Calculated properties

compound	space group	case	theory	remark	result
CuAl2-type Ta2Ni	I4/mcm	-	r²SCAN+rVV10	-	density of states within about 0.4 eV of the Fermi energy 0.834 states/eV per atom
B2TiW	Amm2	-	r²SCAN	-	density of states within about 0.4 eV of the Fermi energy 0.209 states/eV per atom
AuPd3Sb6Sn2	R-3	neutral native palladium interstitial (Pd_i), periodic cell with 24 atoms	GGA-PBEsol	-	density of states within about 0.4 eV of the Fermi energy 0.416 states/eV per atom
Ag3Cu2Al3	P3m1	-	r²SCAN	-	density of states within about 0.4 eV of the Fermi energy 0.290 states/eV per atom
cobalt distannide	I4/mcm	tantalum substituting for tin (Ta_Sn), 1 in every 16 substituted	HSE	-	density of states within about 0.4 eV of the Fermi energy 0.341 states/eV per atom
F2Rb	I4/mmm	barium substituting for rubidium (Ba_Rb), 1 in every 8 substituted	r²SCAN+D3(BJ)+SOC	-	density of states within about 0.4 eV of the Fermi energy 0.839 states/eV per atom
Al9BaFe2	P6/mmm	neutral iron vacancy (V_Fe), periodic cell with 24 atoms	r²SCAN	-	density of states within about 0.4 eV of the Fermi energy 0.392 states/eV per atom
Fe3Ta2V	R-3m	neutral antisite vanadium on the iron sublattice, periodic cell with 24 atoms	r²SCAN+rVV10	doubtful	density of states within about 0.4 eV of the Fermi energy 0.805 states/eV per atom; spin polarisation near the Fermi level 19.46 %; net spin magnetic moment per cell 19.89 μ_B; largest single-site spin moment (m_max) 2.307 μ_B
Ta3W2Fe	P4/mmm	Cu substituting for Fe, 1 in 4	N12	-	density of states within about 0.4 eV of the Fermi energy 0.749 states/eV per atom; spin polarisation near the Fermi level 8.11 %; net spin magnetic moment per cell 1.121 μ_B; largest single-site spin moment (m_max) 0.787 μ_B
GaInS2	I4/mcm	silicon substituting for gallium (Si_Ga), 1 in every 8 substituted	GGA-PBEsol	-	density of states within about 0.4 eV of the Fermi energy 0.051 states/eV per atom
Ag3Te	Pm-3m	neutral tellurium vacancy (V_Te), periodic cell with 32 atoms	GGA-PBEsol	-	density of states within about 0.4 eV of the Fermi energy 0.265 states/eV per atom
As3Cs2Mo3	P-6m2	germanium substituting for arsenic (Ge_As) (site 2 of 2), 1 in every 12 substituted	r²SCAN+SOC	-	density of states within about 0.4 eV of the Fermi energy 0.503 states/eV per atom
Hf2InTe4	P2/m	tantalum substituting for hafnium (Ta_Hf) (site 1 of 2), 1 in every 8 substituted	GGA-PBEsol	-	density of states within about 0.4 eV of the Fermi energy 0.405 states/eV per atom
Ge4Pd2Sc3	C2/m	-	HISS	-	density of states within about 0.4 eV of the Fermi energy 0.258 states/eV per atom
strontium copper oxychloride	I4/mmm	-	GGA-PBEsol	-	density of states within about 0.4 eV of the Fermi energy 0.133 states/eV per atom
Rh3AuZn4	Pmmm	Cd substituting for Au, 1 in 4	AM05	-	density of states within about 0.4 eV of the Fermi energy 0.341 states/eV per atom
Sr2Pd4CuGa3	P-4m2	-	MS-B86bl	-	density of states within about 0.4 eV of the Fermi energy 0.468 states/eV per atom
Ba3Cu2Pt7	R-3m	-	r²SCAN+SOC	-	density of states within about 0.4 eV of the Fermi energy 0.426 states/eV per atom
HfMoPt4Si6	Pm	Al substituting for Si (next to 2 Hf, 2 Mo and 2 Pt), 1 in 12	r²SCAN+D3(BJ)	-	density of states within about 0.4 eV of the Fermi energy 0.291 states/eV per atom
Co4Ge6Sr	I-42m	-	HSE	-	density of states within about 0.4 eV of the Fermi energy 0.252 states/eV per atom
AlCo2Fe	Fm-3m	copper substituting for aluminum (Cu_Al), 1 in every 8 substituted	r²SCAN	-	density of states within about 0.4 eV of the Fermi energy 0.391 states/eV per atom; spin polarisation near the Fermi level -13.80 %; net spin magnetic moment per cell 42.09 μ_B; largest single-site spin moment (m_max) 2.910 μ_B
BiGe3Sc8Te4	R-3m	aluminum substituting for germanium (Al_Ge), 1 in every 6 substituted	r²SCAN+SOC	-	density of states within about 0.4 eV of the Fermi energy 0.288 states/eV per atom
AlCo7	Fm-3m	gallium substituting for cobalt (Ga_Co) (next to 12 Co), 1 in every 28 substituted	GGA-PBEsol	-	density of states within about 0.4 eV of the Fermi energy 1.363 states/eV per atom; spin polarisation near the Fermi level -52.30 %; largest single-site spin moment (m_max) 1.531 μ_B
AlCu2LaMg	I-4m2	strontium substituting for lanthanum (Sr_La), 1 in every 5 substituted	r²SCAN+rVV10	-	density of states within about 0.4 eV of the Fermi energy 0.671 states/eV per atom